DFT results

Crystal; Space group; System; Method; Remark; Result; measured
Ca3Bi4; Cmcm, #63; -; r²SCAN; -; net moment 0.00 μB/atom; -
(1 2 0)-oriented perovskite BaHfS3 surface; -; -; r²SCAN+rVV10; -; surface energy 0.85 J/m2; -
(3 0 1)-oriented Pd2Se surface; Pnma, #62; -; r²SCAN+rVV10; -; surface energy 0.85 J/m2; -
V2C; P-3m1; (0001) surface; GGA-PBEsol; -; work function 4.75 eV; -
MnNi4Al3; Im-3m, #229; elements: metals; r²SCAN; -; energy of the cheapest swap of two unlike atoms 0.02 eV; -
RbAlO2; Fd-3m, #227; -; r²SCAN+rVV10; -; "electrons' distance to the next band at their edge 2.88 eV; holes' least distance to the next band, among the states near their edge 0.00 eV; hole mass in the lightest direction 1.99 mₑ; hole mass in the heaviest direction 1.99 mₑ; distance from the holes' edge to the other spin's 0.00 eV; holes' distance to the next band at their edge 0.79 eV"; -
WSi15C16; I-43m, #217; -; r²SCANh; -; energy of formation -0.17 eV/atom; -
Hg8Zn3ReTe12; P1, #1; -; r²SCAN+rVV10; -; "density 7.50 g/cm³; energy above competing phases 137 meV/atom; cohesive energy 2.16 eV/atom; states at Fermi level 0.14 per eV per atom"; -
Pt2CrTaO8; Immm, #71; -; r²SCAN+U; -; bulk modulus 252 GPa; -
Ag2C3S3; P-1; (100) surface; r²SCAN; -; surface energy 0.22 J/m2; -
chalcopyrite MgSnAs2; -; -; G0W0 from r²SCAN; -; calculated band gap by G0W0 1.49 eV; -
NdAu2Ge2; I4/mmm; -; r²SCAN; -; volume 20.4 Å³/atom; -
(0 0 1)-oriented AgHg2InSe4 surface; Cm, #8; -; r²SCAN+rVV10; -; surface energy 0.37 J/m2; -
WNCl3; P-1; -; HSE; -; calculated band gap 2.87 eV; -
Sr2Ti3O8; C2/m, #12; -; r²SCAN; -; static permittivity that screens a point charge 53.5; -
Ag18Bi5IrSe18; P1, #1; -; HSE; -; calculated least direct gap 0.96 eV; -
MgSiO3; C2/c; (10-1) surface, atoms: as cut, against: GaN; band alignment (HSE06, as a correction to r²SCAN); -; "barrier for electrons from GaN by HSE06 -1.34 eV; barrier for holes from GaN by HSE06 4.25 eV; limiting barrier from GaN by HSE06 -1.34 eV"; -
(1 1 0)-oriented Al2MoO6 surface; P42/mnm, #136; -; r²SCAN+U; -; ionization energy 7.48 eV; -
LaAsS; Pnma, #62; -; G0W0 from r²SCAN (with r²SCAN's spin-orbit coupling added); -; "calculated least direct gap by G0W0 with spin-orbit coupling 0.73 eV; calculated excess of the least direct gap over the band gap by G0W0 with spin-orbit coupling 0.04 eV"; -
Tm6CoBi2; P-62m, #189; -; r²SCAN; 4f moments left out; "largest atomic moment 1.17 μB; magnetisation 0.15 T; size of the spin polarisation at Fermi level 44 %; lead of parallel spins over the best other order 72 meV per magnetic atom"; -
Al15Ge16SbO48; P312, #149; -; r²SCAN; -; energy of formation -2.36 eV/atom; -
Sr6ZrO8; Fm-3m, #225; neutral O vacancy defect (v_O); r²SCAN; -; change of the net moment by a vacancy 0.00 μB; -
MgTi3N4; Cmmm; -; r²SCAN; -; "surface energy of the lowest termination of the easiest face 1.21 J/m²; work function of the lowest termination of the easiest face 2.71 eV"; -
C15 Laves phase BaPt2; -; -; r²SCAN; -; volume 21.2 Å³/atom; -
Ba2Sc2O5; Pbam; interstitial Br; r²SCAN; with one O atom pushed out of its site; volume that one added Br atom takes up 28.8 Å³; -
ScVGe; I4/mmm, #139; -; r²SCAN+rVV10; -; net moment 0.00 μB/atom; -
layered perovskite Sr2MoO4; I4/mmm, #139; -; r²SCAN+rVV10; -; energy of formation -2.81 eV/atom; -
(1 1 0)-oriented Al surface; Fm-3m, #225; -; r²SCAN; -; work function 4.02 eV; work function 4.28 eV (fcc, (110) face)
Mg2CdS3; Cmc21; -; HSE; -; "calculated least direct gap 3.69 eV; calculated band gap with spin-orbit coupling 3.67 eV"; -
Ca2TmGaSe5; Cmc21; -; r²SCAN+rVV10; -; "density 5.38 g/cm³; energy above competing phases 32 meV/atom"; -
Sc6SiS5; C2/m; (10-1) surface; RPBE; -; adsorption energy of whole NH3 in RPBE -0.58 eV; -
Fe4AlGe; P3m1; no spin; r²SCAN; -; energy of formation 0.32 eV/atom; -